First-principles data

crystal; case; functional; remark; result
N vacancy in the near-interface region of Si3N4 on polar-face GaN; 1.4 Å into the GaN from interface 1, the Ga face, (0001), of GaN against Si3N4, total charge +2, reaction: H in the N vacancy → the vacancy + H on a nearby anion; r²SCAN + harmonic transition-state theory; "one path at one site in one model; only H's modes are counted; no tunnelling; not checked against measurements"; "deuterium kinetic isotope effect (kH/kD) on the forward rate constant at 125 °C 1.1; deuterium kinetic isotope effect (kH/kD) on the forward rate constant at 400 °C 1.2; reverse H/D kinetic isotope effect at 125 °C 4.4; reverse H/D kinetic isotope effect at 400 °C 2.5"
(011) twin boundary of NiSi with the MnP structure; -; r²SCAN + Landauer transport; this method missed its lab check on pure metals' clean boundaries; "ASR (area-specific resistance) 1.83 fΩ m²; mean electron reflectance 50.8 %; Landauer conductance per unit cross-sectional area 0.2771 ×10¹⁵ S/m²"